Computed values

CuMgGe2O6 (No. 15) / r²SCAN+U / absolute value of the nuclear quadrupole coupling constant of magnesium 4.16 MHz / highest zero-field quadrupole resonance frequency of the Mg nuclei 1.17 MHz / electric field gradient Vzz at Ge -9.53 ×10²¹ V/m² / Ge-site field-gradient asymmetry parameter 0.34 / absolute value of the nuclear quadrupole coupling constant of germanium 45.2 MHz / highest zero-field quadrupole resonance frequency of the Ge nuclei 7.46 MHz
Rb2Ca2SbP (No. 99) / r²SCAN+rVV10 / absolute value of the nuclear quadrupole coupling constant of antimony 94.8 MHz / highest zero-field quadrupole resonance frequency of the Sb nuclei 28.4 MHz / electric field gradient Vzz at P 0.94 ×10²¹ V/m² / P-site field-gradient asymmetry parameter 0.00
La2MgRh4Ga3 (P-4m2) / r²SCAN / absolute value of the nuclear quadrupole coupling constant of magnesium 1.78 MHz / highest zero-field quadrupole resonance frequency of the Mg nuclei 0.533 MHz
C18H13BrO2S (No. 4) / r²SCAN+rVV10 / absolute value of the nuclear quadrupole coupling constant of bromine 570 MHz / highest zero-field quadrupole resonance frequency of the Br nuclei 285 MHz
CaCoRhB2 (No. 119) / r²SCAN / absolute value of the nuclear quadrupole coupling constant of boron 1.16 MHz / highest zero-field quadrupole resonance frequency of the B nuclei 0.580 MHz
Zr3Co2Zn (No. 123) / r²SCAN / absolute value of the nuclear quadrupole coupling constant of zinc 1.75 MHz / highest zero-field quadrupole resonance frequency of the Zn nuclei 0.524 MHz
MgHfZr2 (No. 123) / r²SCAN / absolute value of the nuclear quadrupole coupling constant of hafnium 134 MHz / highest zero-field quadrupole resonance frequency of the Hf nuclei 28.8 MHz / electric field gradient Vzz at Zr -0.02 ×10²¹ V/m²
C23H13Cl2NO (P-1) / r²SCAN+rVV10 / absolute value of the nuclear quadrupole coupling constant of nitrogen 3.83 MHz / highest zero-field quadrupole resonance frequency of the N nuclei 2.91 MHz